- Y2NiAg [P4/mmm]: r2SCAN meta-GGA permittivity at 633 nm (ε1) -1.8, permittivity at 633 nm (ε2) 8.5
- BaCaF$_{4}$ [I4$_{1}$/amd]: r2SCAN meta-GGA mean Bader basin volume (Ba) 23.3 Å³, mean Bader basin volume (Ca) 12.1 Å³, mean Bader basin volume (F) 15.6 Å³
- Ba$_{2}$SmReO$_{6}$ [Fm-3m]: r2SCAN meta-GGA unscreened plasma energy of free electrons 1.76 eV, lowest plasmon 0.92 eV, width of clear window above plasmon 0.26 eV, sunlight absorbed by an opaque piece 77 %, daylight through a 10 nm film 97 %, mean interband ε2 from 800 to 2500 nm 2.9
- Cs3AcAs2O6 [P-3m1]: r2SCAN meta-GGA distance to the next valence band 0.24 eV
- Y$_{3}$Ir$_{3}$In$_{2}$Sn [Amm2], 193Ir Mössbauer spectrum: r2SCAN meta-GGA mean isomer shift against Ir metal 0.92 mm/s
- Ir$_{2}$NbGa [P4/mmm]: r2SCAN meta-GGA unscreened plasma energy of free electrons 6.73 eV, least unscreened plasma energy over polarisations 6.57 eV, lowest plasmon 23.34 eV, sunlight absorbed by an opaque piece 42 %, daylight through a 10 nm film 18 %, width of hyperbolic range 0.00 eV
- Ca$_{2}$LuSbO$_{6}$ [R-3]: r2SCAN meta-GGA electrons per atom (filled shells, Lu 5d) 1.3, band centre from the valence band top (filled shells, Lu 5d) -2.54 eV, electrons per atom (filled shells, Lu 4f) 14, band centre from the valence band top (filled shells, Lu 4f) -1.32 eV, electrons per atom (filled shells, Sb 5s) 0.7, band centre from the valence band top (filled shells, Sb 5s) -7.38 eV
- Ti2CrNi9 [P4/mmm]: r2SCAN meta-GGA magnetisation 0.22 T, spin polarisation at Fermi level 89 %
- BaNiIrCu [R3m]: r2SCAN meta-GGA colour CIELAB (L*) 77, colour CIELAB (a*) 0.00, colour CIELAB (b*) -2, colour CIELAB (C*) 2
- NiCuSi [P6$_{3}$/mmc]: r2SCAN meta-GGA interband ε2 (3 eV) 11, interband ε2 (5 eV) 8.5
- K2CoBr5 [I4mm]: r2SCAN+U+rVV10 net magnetic moment 0.25 μB/atom
- CaAg$_{4}$Au [F-43m]: r2SCAN meta-GGA plasma frequency 5.62 eV, rms Fermi velocity 8.09 ×10⁵ m/s, resistivity times mean free path 14.0 ×10⁻¹⁶ Ω m²
- TaPt$_{2}$Cu [Pmmn]: r2SCAN meta-GGA states at the Fermi level per eV per atom of its element (Ta 5d) 0.64, states at the Fermi level per eV per atom of its element (Pt 5d) 0.19, states at the Fermi level per eV per atom of its element (Cu 3d) 0.089
- Ti$_{2}$CoRh [P4/mmm]: r2SCAN meta-GGA shear modulus 78.3 GPa, Young's modulus 206 GPa, Poisson ratio 0.31, density 7.61 g/cm³, hydrostatic bulk modulus 184 GPa, universal anisotropy index 0.01
- CaPd2Al3 [Cmcm]: r2SCAN meta-GGA field gradient Vzz (Ca) -1.96 ×10²¹ V/m², field gradient's asymmetry (Ca) 0.09, quadrupole coupling size (Ca) 1.94 MHz, highest NQR line (Ca) 0.414 MHz, field gradient Vzz (Pd) -6.55 ×10²¹ V/m², field gradient's asymmetry (Pd) 0.24
- Ag3Au12Al [P4/mmm]: r2SCAN meta-GGA states at the Fermi level per eV per atom of its element (Ag 4d) 0.037, states at the Fermi level per eV per atom of its element (Au 5d) 0.10, states at the Fermi level per eV per atom of its element (Al 3p) 0.45